We ran scalar-relativistic MP2 on an isolated system of one neutral silicon atom and one neutral chlorine atom (lowest electronic state found, spin-unrestricted) (remark: unlike r2SCAN's) and found that its twice the total spin projection (2S_z) at 0.5 Å is 1.
We ran scalar-relativistic Hartree-Fock on an isolated system of one neutral magnesium atom and one neutral tungsten atom (lowest electronic state found, spin-unrestricted) (remark: unlike r2SCAN's) and found that its twice the total spin projection (2S_z) at 1 Å is 4, its twice the total spin projection (2S_z) at 1.1 Å is 4, its twice the total spin projection (2S_z) at 1.2 Å is 4, its twice the total spin projection (2S_z) at 1.3 Å is 4, its twice the total spin projection (2S_z) at 1.5 Å is 6 and its twice the total spin projection (2S_z) at 1.6 Å is 6.
We ran scalar-relativistic PBE0 on an isolated pair of neutral Mn and As atoms (lowest electronic state found, spin-unrestricted) (remark: unlike r2SCAN's) and found that its twice the total spin projection (2S_z) at 1.3 Å is 4, its twice the total spin projection (2S_z) at 1.4 Å is 2, its twice the total spin projection (2S_z) at 1.5 Å is 2 and its twice the total spin projection (2S_z) at 1.6 Å is 2.
When an isolated system of one neutral palladium atom and one neutral osmium atom (lowest electronic state found, spin-unrestricted) is calculated with scalar-relativistic r²SCAN, the twice the total spin projection (2S_z) at 0.4 Å is 4, the twice the total spin projection (2S_z) at 0.5 Å is 2, the twice the total spin projection (2S_z) at 0.6 Å is 4, the twice the total spin projection (2S_z) at 0.8 Å is 2, the twice the total spin projection (2S_z) at 0.9 Å is 2 and the twice the total spin projection (2S_z) at 1 Å is 2.
We ran scalar-relativistic LDA on an isolated system of one neutral zinc atom and one neutral arsenic atom (lowest electronic state found, spin-unrestricted) (remark: unlike r2SCAN's) and found that its twice the total spin projection (2S_z) at 2.2 Å is 1.
When an isolated system of one neutral strontium atom and one neutral platinum atom (lowest electronic state found, spin-unrestricted) is calculated with scalar-relativistic LDA (remark: unlike r2SCAN's), the twice the total spin projection (2S_z) at 0.45 Å is 2.
We ran scalar-relativistic MP2 on an isolated system of one neutral manganese atom and one neutral copper atom (lowest electronic state found, spin-unrestricted) (remark: less sure, as one determinant describes the pair poorly; unlike r2SCAN's) and found that its twice the total spin projection (2S_z) at 0.5 Å is 4 and its twice the total spin projection (2S_z) at 1.1 Å is 0.00.
We ran scalar-relativistic PBE0 on an isolated system of one neutral chlorine atom and one neutral tungsten atom (lowest electronic state found, spin-unrestricted) (remark: unlike r2SCAN's) and found that its twice the total spin projection (2S_z) at 1.4 Å is 3.
We ran scalar-relativistic r²SCAN on an isolated system of one neutral lithium atom and one neutral bismuth atom (lowest electronic state found, spin-unrestricted) and found that its twice the total spin projection (2S_z) at 0.125 Å is 0.00, its twice the total spin projection (2S_z) at 0.15 Å is 0.00, its twice the total spin projection (2S_z) at 0.2 Å is 0.00, its twice the total spin projection (2S_z) at 0.25 Å is 0.00, its twice the total spin projection (2S_z) at 0.3 Å is 0.00 and its twice the total spin projection (2S_z) at 0.35 Å is 0.00.
When the neutral Nb atom in vacuum (lowest spin-unrestricted state found) is calculated with scalar-relativistic r²SCAN, the net number of unpaired spins is 5 and the highest occupied orbital energy is -3.63 eV.
We ran scalar-relativistic PBE0 on an isolated system of one neutral calcium atom and one neutral yttrium atom (lowest electronic state found, spin-unrestricted) (remark: unlike r2SCAN's) and found that its twice the total spin projection (2S_z) at 0.7 Å is 1 and its twice the total spin projection (2S_z) at 2 Å is 1.
When an isolated system of one neutral lithium atom and one neutral tungsten atom (lowest electronic state found, spin-unrestricted) is calculated with scalar-relativistic r²SCAN, the twice the total spin projection (2S_z) at 1.5 Å is 1, the twice the total spin projection (2S_z) at 1.6 Å is 5, the twice the total spin projection (2S_z) at 1.8 Å is 5, the twice the total spin projection (2S_z) at 2 Å is 5 and the twice the total spin projection (2S_z) at 2.2 Å is 5.
We ran scalar-relativistic r²SCAN on an isolated system of one neutral magnesium atom and one neutral potassium atom (lowest electronic state found, spin-unrestricted) and found that its twice the total spin projection (2S_z) at 2.6 Å is 1, its twice the total spin projection (2S_z) at 2.8 Å is 1, its twice the total spin projection (2S_z) at 3 Å is 1, its twice the total spin projection (2S_z) at 3.25 Å is 1 and its twice the total spin projection (2S_z) at 3.5 Å is 1.
We ran scalar-relativistic r²SCAN on an isolated system of one neutral sulfur atom and one neutral strontium atom (lowest electronic state found, spin-unrestricted) and found that its twice the total spin projection (2S_z) at 1.8 Å is 0.00, its twice the total spin projection (2S_z) at 2 Å is 0.00 and its twice the total spin projection (2S_z) at 2.2 Å is 0.00.
We ran scalar-relativistic r²SCAN on an isolated system of one neutral germanium atom and one neutral krypton atom (lowest electronic state found, spin-unrestricted) and found that its twice the total spin projection (2S_z) at 0.6 Å is 4, its twice the total spin projection (2S_z) at 0.7 Å is 2, its twice the total spin projection (2S_z) at 0.8 Å is 2, its twice the total spin projection (2S_z) at 0.9 Å is 2, its twice the total spin projection (2S_z) at 1 Å is 2 and its twice the total spin projection (2S_z) at 1.1 Å is 2.
When an isolated system of one neutral oxygen atom and one neutral rhenium atom (lowest electronic state found, spin-unrestricted) is calculated with scalar-relativistic r²SCAN, the twice the total spin projection (2S_z) at 1.1 Å is 1, the twice the total spin projection (2S_z) at 1.2 Å is 1, the twice the total spin projection (2S_z) at 1.3 Å is 1, the twice the total spin projection (2S_z) at 1.4 Å is 1 and the twice the total spin projection (2S_z) at 1.5 Å is 1.
We ran scalar-relativistic Hartree-Fock on an isolated system of one neutral sodium atom and one neutral yttrium atom (lowest electronic state found, spin-unrestricted) (remark: unlike r2SCAN's) and found that its twice the total spin projection (2S_z) at 0.7 Å is 4, its twice the total spin projection (2S_z) at 0.8 Å is 4, its twice the total spin projection (2S_z) at 0.9 Å is 4, its twice the total spin projection (2S_z) at 1 Å is 2, its twice the total spin projection (2S_z) at 1.1 Å is 2 and its twice the total spin projection (2S_z) at 1.2 Å is 2.
When an isolated system of one neutral beryllium atom and one neutral titanium atom (lowest electronic state found, spin-unrestricted) is calculated with scalar-relativistic r²SCAN, the twice the total spin projection (2S_z) at 0.07 Å is 4, the twice the total spin projection (2S_z) at 0.1 Å is 2, the twice the total spin projection (2S_z) at 0.125 Å is 2, the twice the total spin projection (2S_z) at 0.15 Å is 2, the twice the total spin projection (2S_z) at 0.2 Å is 2 and the twice the total spin projection (2S_z) at 0.25 Å is 2.
When an isolated system of one neutral manganese atom and one neutral antimony atom (lowest electronic state found, spin-unrestricted) is calculated with scalar-relativistic Hartree-Fock (remark: unlike r2SCAN's), the twice the total spin projection (2S_z) at 0.3 Å is 2 and the twice the total spin projection (2S_z) at 1.1 Å is 4.
We ran scalar-relativistic r²SCAN on an isolated system of one neutral carbon atom and one neutral antimony atom (lowest electronic state found, spin-unrestricted) and found that its twice the total spin projection (2S_z) at 0.5 Å is 1, its twice the total spin projection (2S_z) at 0.6 Å is 1, its twice the total spin projection (2S_z) at 0.7 Å is 1, its twice the total spin projection (2S_z) at 0.8 Å is 1, its twice the total spin projection (2S_z) at 0.9 Å is 1 and its twice the total spin projection (2S_z) at 1 Å is 1.
When an isolated pair of neutral Fe and Se atoms (lowest electronic state found, spin-unrestricted) is calculated with scalar-relativistic r²SCAN, the twice the total spin projection (2S_z) at 2 Å is 4.
We ran scalar-relativistic r²SCAN on an isolated system of one neutral cobalt atom and one neutral zinc atom (lowest electronic state found, spin-unrestricted) and found that its twice the total spin projection (2S_z) at 1.4 Å is 3, its twice the total spin projection (2S_z) at 1.5 Å is 3, its twice the total spin projection (2S_z) at 1.6 Å is 3, its twice the total spin projection (2S_z) at 1.8 Å is 3, its twice the total spin projection (2S_z) at 2 Å is 3 and its twice the total spin projection (2S_z) at 2.2 Å is 3.
We ran scalar-relativistic LDA on an isolated system of one neutral zinc atom and one neutral ruthenium atom (lowest electronic state found, spin-unrestricted) (remark: unlike r2SCAN's) and found that its twice the total spin projection (2S_z) at 0.4 Å is 0.00 and its twice the total spin projection (2S_z) at 2.2 Å is 2.
When an isolated system of one neutral neon atom and one neutral scandium atom (lowest electronic state found, spin-unrestricted) is calculated with scalar-relativistic r²SCAN, the twice the total spin projection (2S_z) at 1.6 Å is 1 and the twice the total spin projection (2S_z) at 1.8 Å is 1.
We ran scalar-relativistic ωB97M-V on an isolated system of one neutral arsenic atom and one neutral indium atom (lowest electronic state found, spin-unrestricted) (remark: unlike r2SCAN's) and found that its twice the total spin projection (2S_z) at 0.4 Å is 2 and its twice the total spin projection (2S_z) at 0.5 Å is 0.00.
We ran scalar-relativistic r²SCAN on an isolated system of one neutral silicon atom and one neutral arsenic atom (lowest electronic state found, spin-unrestricted) and found that its twice the total spin projection (2S_z) at 1.1 Å is 1, its twice the total spin projection (2S_z) at 1.2 Å is 1, its twice the total spin projection (2S_z) at 1.3 Å is 1, its twice the total spin projection (2S_z) at 1.4 Å is 1, its twice the total spin projection (2S_z) at 1.5 Å is 1 and its twice the total spin projection (2S_z) at 1.6 Å is 1.
When an isolated pair of neutral Cs and W atoms (lowest electronic state found, spin-unrestricted) is calculated with scalar-relativistic r²SCAN, the twice the total spin projection (2S_z) at 0.9 Å is 1, the twice the total spin projection (2S_z) at 1 Å is 1, the twice the total spin projection (2S_z) at 1.1 Å is 1, the twice the total spin projection (2S_z) at 1.2 Å is 3, the twice the total spin projection (2S_z) at 1.3 Å is 3 and the twice the total spin projection (2S_z) at 1.4 Å is 3.
We ran scalar-relativistic r²SCAN on an isolated system of one neutral chlorine atom and one neutral tellurium atom (lowest electronic state found, spin-unrestricted) and found that its twice the total spin projection (2S_z) at 0.6 Å is 3, its twice the total spin projection (2S_z) at 0.7 Å is 3, its twice the total spin projection (2S_z) at 0.8 Å is 3, its twice the total spin projection (2S_z) at 0.9 Å is 1, its twice the total spin projection (2S_z) at 1 Å is 1 and its twice the total spin projection (2S_z) at 1.1 Å is 1.
When an isolated system of one neutral neon atom and one neutral rhenium atom (lowest electronic state found, spin-unrestricted) is calculated with scalar-relativistic r²SCAN, the twice the total spin projection (2S_z) at 0.25 Å is 1, the twice the total spin projection (2S_z) at 0.3 Å is 3, the twice the total spin projection (2S_z) at 0.35 Å is 3, the twice the total spin projection (2S_z) at 0.4 Å is 3, the twice the total spin projection (2S_z) at 0.45 Å is 3 and the twice the total spin projection (2S_z) at 0.5 Å is 3.
We ran scalar-relativistic CCSD(T) on an isolated Pd⁰–Pd⁰ atom pair (lowest electronic state found, spin-unrestricted) (remark: unlike r2SCAN's) and found that its twice the total spin projection (2S_z) at 0.8 Å is 2, its twice the total spin projection (2S_z) at 1.4 Å is 0.00 and its twice the total spin projection (2S_z) at 1.8 Å is 0.00.
When an isolated system of one neutral sodium atom and one neutral technetium atom (lowest electronic state found, spin-unrestricted) is calculated with scalar-relativistic MP2 (remark: less sure, as one determinant describes the pair poorly; unlike r2SCAN's), the twice the total spin projection (2S_z) at 0.8 Å is 0.00.
We ran scalar-relativistic CCSD(T) on an isolated system of one neutral potassium atom and one neutral lanthanum atom (lowest electronic state found, spin-unrestricted) (remark: less sure, as one determinant describes the pair poorly; unlike r2SCAN's) and found that its twice the total spin projection (2S_z) at 0.4 Å is 2.